First-principles data

According to r2SCAN+rVV10, a nonpolar o-phase (Pbcn) HfO₂ (100) film with 6 layers of metal ions and vacuum on both sides (indexed with a = 4.9 Å, b = 5.7 Å, c = 5.2 Å, clean slab biaxially strained by +1.5%) (remark: the same calculation in HSE06 missed its lab check; the k-mesh can miss a band edge) has an ionisation energy (from the bulk band edge, mean of both faces) of 8.12 eV.

At the one-shot HSE06 on r2SCAN+rVV10 orbitals and geometries level, a free-standing (112) film of 16 cation layers cut from tetragonal (P42/nmc) ZrO2 (indexed on a 3.6 × 3.6 × 5.2 Å cell, bare) (remark: not checked against measurements; the k-mesh can miss a band edge) shows an ionisation energy (mean of both faces) of 7.08 eV, an electron affinity (mean of both faces) of 1.92 eV and a theoretical band gap (counting any surface states) of 5.15 eV.

According to r2SCAN+rVV10, a free-standing (100) film of 9 cation layers cut from anatase (I41/amd) TiO2 (bare) (remark: the same calculation in HSE06 missed its lab check; the k-mesh can miss a band edge) has an ionisation energy (from the bulk band edge, mean of both faces) of 7.45 eV.

At the HSE06 on r2SCAN+rVV10 geometries level, a freestanding (2̄01)-oriented film of θ-phase Al₂O₃ (C2/m, 6 cation layers thick) (indices defined for lattice constants 11.8, 2.9, 5.6 Å, nothing adsorbed) (remark: this method missed its lab check; the k-mesh can miss a band edge) shows an ionisation energy (from the bulk band edge, mean of both faces) of 9.05 eV.

At the one-shot HSE06 on r2SCAN+rVV10 orbitals and geometries level, the 6-cation-layer free-standing (100) slab of α-PbO₂-structured SnO₂ (Pbcn) (indexed with a = 4.7 Å, b = 5.7 Å, c = 5.2 Å, coverage of 2 HF per 30 Å² on each surface) (remark: this method missed its lab check; sensitive to the arrangement of H; the k-mesh can miss a band edge) shows an ionisation energy (from the bulk band edge, mean of both faces) of 9.49 eV.

According to one-shot HSE06 on r2SCAN+rVV10 orbitals and geometries, a freestanding Hf₀.₅Zr₀.₅O₂ membrane with (111) faces and 3 cation layers, derived from the polar oIII polymorph (Pca2_1) (1 × (F⁻ adsorbate on the positive side, substitutional F at an O site on the negative side) per 45 Å² cell, Hf and Zr occupying alternate planes, polar along c) (remark: not checked against measurements; the k-mesh can miss a band edge) has an ionisation energy (polarization's positive face) of 8.14 eV, an ionisation energy (polarization's negative face) of 7.76 eV, an electron affinity (polarization's positive face) of 2.63 eV, an electron affinity (polarization's negative face) of 2.24 eV and a theoretical band gap (counting any surface states) of 5.51 eV.

At the one-shot HSE06 on r2SCAN+rVV10 orbitals and geometries level, a free-standing (001) film of 6 cation layers cut from β (C2/m) Ga2O3 (indexed on a 12.2 × 3.0 × 5.8 Å cell, 2×1 cell, with 2 × (O replaced by NH) on each face per 37 Å² cell) (remark: not checked against measurements; sensitive to the arrangement of H; the k-mesh can miss a band edge) shows an ionisation energy (mean of both faces) of 6.66 eV, an electron affinity (mean of both faces) of 4.03 eV and a theoretical band gap (counting any surface states) of 2.62 eV.

According to one-shot HSE06 on r2SCAN+rVV10 orbitals and geometries, the 6-cation-layer free-standing (101̄0) slab of hexagonal wurtzite AlN (P63mc) (2×1 supercell, 2 H₂O adsorbed on each surface per 31 Å² cell) (remark: not checked against measurements; sensitive to the arrangement of H; the k-mesh can miss a band edge) has an ionisation energy (mean of both faces) of 6.99 eV, an electron affinity (mean of both faces) of 1.98 eV and a theoretical band gap (counting any surface states) of 5.01 eV.

At the one-shot HSE06 on r2SCAN+rVV10 orbitals and geometries level, a cubic MgO (210) slab model (rock salt, Fm-3m, 16 cation layers, no substrate) (2×1 supercell, 2 HF adsorbed on each surface per 39 Å² cell) (remark: not checked against measurements; sensitive to the arrangement of H; the k-mesh can miss a band edge) shows an ionisation energy (mean of both faces) of 7.19 eV, an electron affinity (mean of both faces) of 1.38 eV and a theoretical band gap (counting any surface states) of 5.81 eV.

According to r2SCAN+rVV10, a free-standing (101) film of 6 cation layers cut from tetragonal (P42/nmc) HfO2 (indexed on a 3.6 × 3.6 × 5.2 Å cell, 1×2 cell, bare, doped with 1 Si for Hf per 89 Å² cell, dopants in the middle layers) (remark: not checked against measurements; the k-mesh can miss a band edge) has an ionisation energy (mean of both faces) of 7.17 eV, an electron affinity (mean of both faces) of 2.33 eV and a theoretical band gap (counting any surface states) of 4.85 eV.